First-principles data

RPBE//rev-vdW-DF2 predicts that WOF$_4$* → WOF$_3$* + F* on W-precovered, Si-terminated tetragonal WSi$_2$(112) (18.5 W/nm²) (supercell area of 1.24 nm²) (remark: an adsorbed state may be short-lived; it may split as it lands; the layer is metastable; only an estimate, as no saddle converged; the top lies below the separated reactants or products) has an activation energy from the adsorbed reactant of -0.01 eV.
HSE06 hybrid DFT gives the Be–O complex (Be$_{Si}$–O$_{i}$) in 4H-SiC (4H polytype, charge -1, spin 1/2, on the quasi-cubic site of Si, about Cs symmetry, nucleus: O with 1 C at 1.36 Å, 1 Si at 1.67 Å and 1 Be at 1.78 Å, part of the defect, 1.36 Å from the atom with the most spin) an isotropic ¹⁷O HFCC of -13.6 MHz, an electron–nuclear dipolar coupling constant T for ¹⁷O (A∥ = A$_{iso}$ + 2T) of -16.6 MHz, a nuclear quadrupole coupling constant of ¹⁷O of 8.37 MHz, an EFG asymmetry (V$_{xx}$ − V$_{yy}$)/V$_{zz}$ of 0.64, a local spin population from Voronoi analysis of 0.084 electrons and a l = 0 projected spin population in the atom's PAW sphere of 0.002 electrons.
r2SCAN molecular dynamics predicts that the silicon recoil atom in SiO$_2$ (α-quartz structure, PKA coordinated by 4 O, 180-atom supercell, T = 0 K, recoil direction ~3° from [11-20] and 56° from the direction to a bonded neighbor, impact parameter 0.3 Å to the Si atom 4.9 Å ahead) (remark: this method missed its lab check in oxides; from the kinematics of one head-on collision with a free atom) has a minimum incident Xe ion energy to transfer the threshold displacement energy (any surviving defect) of 58.9 eV and a minimum incident electron energy to transfer the threshold displacement energy (any surviving defect) of 331 keV.
HSE06 hybrid DFT gives Ti on Hf's site next to Zr on Hf's site in monoclinic HfO2 (P21/c) (charge -2, spin 1, about C1 symmetry, nucleus: O with 3 Hf at 2.09 to 2.18 Å and 1 Ti at 2.29 Å, 2.29 Å from the atom with the most spin) a ¹⁷O principal hyperfine coupling constant (smallest in magnitude) of 0.87 MHz, an intermediate-magnitude principal value of the ¹⁷O hyperfine tensor of 1.68 MHz, a largest-magnitude principal value of the ¹⁷O hyperfine tensor of 2.68 MHz and a core spin-polarisation contribution to A$_{iso}$(¹⁷O) of 0.14 MHz.
r2SCAN with HSE06 band edges predicts that I on Sb's site in Al8SbAs7 (F-43m) (an ordered alloy) has a zero-phonon line for hole capture in charge state 0 of 1.29 eV, a Franck–Condon relaxation energy on hole trapping by the 0 charge state of 0.25 eV, a ⟨ħω⟩ (h⁺ capture, initial q = 0) of 36 meV, a classical hole capture barrier from the configuration coordinate diagram (initial charge 0) of 1.09 eV and an emission FWHM at room temperature for hole capture in charge state 0 of 0.29 eV.
HSE06 hybrid DFT predicts that a Si atom (bonded to 3 O at 1.59 to 1.78 Å and 1 Si at 2.32 Å; 1.7 Å from the defect's centre; 0.9 Å into the amorphous Si4O5N2 from the interface) at an N vacancy (charge +1; 1.9 Å into the amorphous Si4O5N2 from the interface) in a stack of Si$_4$O$_5$N$_2$/Si(001) (remark: one small model of the interface; atoms move off their sites) has a ground-state IAO charge of Si of 1.33 e.
ωB97M-V//r2SCAN+rVV10 predicts that the etch step *GaF + *N + HF(g) + H2O(g) → *GaF-F + *N-H + H2O(g), where F is shared with Ga (HF splitting its H-F bond over GaF and N, with H2O as the proton's relay) on GaN(0001), with three F for every four top Ga atoms (at a site where one N atom starts bonded to Ga at 1.95, Ga at 1.97, Ga at 1.98, Ga at 1.99 Å, 1.05 nm² cell) (remark: not checked against measurements; other bonds change too; the polar slab has an unscreened field) has a co-adsorption energy of both molecules before reaction (negative if bound) of -3.13 eV.
r2SCAN-D4//ωB97X-D3(BJ) predicts that the gas-phase abstraction Ti(CH3)2Cp2 + H → Ti(CH2)(CH3)Cp2 + H2 (remark: the same calculation in ωB97M-V missed its lab check on transition metals' reaction enthalpies) has a molar reaction enthalpy Δ$_r$H at T = 298 K of -43.7 kJ/mol.
r2SCAN with HSE06 band edges + a hydrogenic model with r2SCAN's band mass gives N-site Se (Se$_{N}$) in w-InN (remark: an unsure finite-size correction; this method missed its lab check) a (1+/0) donor level above the valence band of 0.67 eV and a donor ionization energy (1+/0) of 0.01 eV.
rev-vdW-DF2 predicts that the reaction O2* → 2 O* on Ru(10-15) precovered with 0.6 cymene per nm² (1.69 nm² cell, cymene: p-cymene) (remark: the search may have missed a lower arrangement of the layer) has a transition-state O–O bond length for the bond being broken of 1.53 Å, a magnitude of the TS imaginary frequency with the slab atoms held fixed of 357 cm^-1, a net atomic Bader charges summed over the adsorbate in the transition state of -0.90 e and a ZPE(TS) − ZPE(reactant state) of -0.03 eV.
ωB97M-V/SMD//B3LYP-D4 gives the aqueous cleavage of the Ge-Ge bond of GeH(OH)2-GeH3 (a cluster model of germanium) by NH2O⁻ (3 further explicit waters, etchant at 1 mol/L, associative path) (remark: this method missed its lab check) a ΔG$_{RC}$ relative to isolated reactants (T = 25 °C) of 2.8 kJ/mol, a free energy of intermediate 1 (adduct) at 25 °C with respect to the separated reactants of 5.9 kJ/mol, a ΔG(TS2, Ge–Ge cleavage) vs. separated reactants at 25 °C of 65.8 kJ/mol, a Gibbs free energy of the second intermediate (bond cleaved, new group on the central atom) relative to the separated reactants at 25 °C of 46.8 kJ/mol, a Gibbs energy ΔG of transition state 3 (hydrogen transfer step) with respect to infinitely separated reactants at 25 °C of 69.6 kJ/mol and a ΔG(separated reactants → product complex) at 25 °C of -0.8 kJ/mol.
PBEsol + harmonic transition-state theory on rescaled r2SCAN geometries and vibrations gives migration of the P interstitial in NbAl$_3$ (No. 139) (along the fastest axis, which lies in the (001) plane, P2 pressure of 1 bar, dilute-solution approximation, ignoring compound phases) (remark: not checked against measurements) a log₁₀ of the permeability Φ (atoms m⁻¹ s⁻¹) at 100 °C of -28.2, a log₁₀ of the permeability Φ (atoms m⁻¹ s⁻¹) at 400 °C of -7.7 and a log₁₀ of the permeability Φ (atoms m⁻¹ s⁻¹) at 800 °C of 1.8.